Calculations on a Fe-on-Pt substitution in MnCo₃PtNi₃ (Pmm2) (on 1 of 4 sublattice sites) with r2SCAN meta-GGA yield a substitutional energy of 0.04 eV.
With DFT (PBEsol), we obtain for a neutral N-on-C antisite in VW4CN4 (P3m1) (40-atom cell, from the pure elements) a formation enthalpy of 0.01 eV.